At the rev-vdW-DF2 level, the band of the Si-H stretch of SiH bonded to two Cl and Si (one mode per cell) at the reacting site after the step SiHCl3(g) → SiHCl2* + Cl* (at two bonded surface atoms (bare Si and bare Si)) on otherwise H-terminated Si(110) (supercell cross-section 1.3 nm²) (remark: the product may have lower forms) shows an average interatomic distance in the bonds that stretch of 1.486 Å.
According to DFT (PBEsol), the band of the Si-O stretch of OH bonded to Ru and Si (mixed with the motion of the slab's own bonds; bend of CH bonded to two C and Ru; one mode per cell) at the reacting site after the step O-H* + Ru(EtCp)(dmpd) → O-Ru(EtCp)* + Hdmpd (dmpd = 2,4-dimethylpentadienyl) on SiO₂(101) (α-cristobalite, 4.9 single silanols/nm²) (supercell cross-section 1.6 nm²) (remark: the product may have lower forms) has an average interatomic distance in the bonds that stretch of 1.668 Å.